a free-standing (100) film of 8 cation layers cut from tetragonal (P42/nmc) HfO2 (indexed on a 3.6 × 3.6 × 5.2 Å cell, with 1 HCl taken up on each face per 37 Å² cell) was studied in LDA on r²SCAN+rVV10 geometries (remark: not checked against measurements), where its surface energy σ (mean of both faces, relative to the crystal and free HCl at 0 K) equals 0.6 J/m², its ΔE vs. bulk m-phase (P21/c) and free HCl at 0 K equals 289.3 meV per cation and its relative energy of the parent bulk polymorph, referenced to bulk monoclinic P21/c equals 114.6 meV per cation. a free-standing (101) slab of polar orthorhombic (Pca21) ZrO2 with 8 cation layers (polarization along c, 1 OH⁻ adsorbed on the positive surface and 1 H⁺ on the negative surface per 37 Å² cell) was studied in PBEsol on r²SCAN+rVV10 geometries (remark: not checked against measurements), where its surface energy σ (mean of both faces, relative to the crystal and free H2O at 0 K) equals 1.1 J/m², its ΔE vs. bulk m-phase (P21/c) and free H2O at 0 K equals 383.1 meV per cation, its relative energy of the parent bulk polymorph, referenced to bulk monoclinic P21/c equals 52.3 meV per cation and its E(products) − E(reactants) per pair of charges put on the faces when the bare slab takes up H2O equals -2.963 eV. Within PBEsol on r²SCAN+rVV10 geometries, a vacuum-separated Hf0.5Zr0.5O2 (010) slab containing 6 cation layers and constructed from the monoclinic structure (space group P21/c) (ordering: alternating Hf/Zr planes, biaxial strain: -1.5%, adsorbates: none) (remark: not checked against measurements) is found to have a surface energy σ (mean of both faces, relative to the equally strained crystal) of 1.4 J/m², a formation energy from unstrained monoclinic (P21/c) bulk of 379.8 meV per cation, an energy of the bulk counterpart under the same strain above the strain-free bulk P21/c phase of 11.6 meV per cation and a magnitude of the vacuum-level offset between the two faces of 0.03 eV.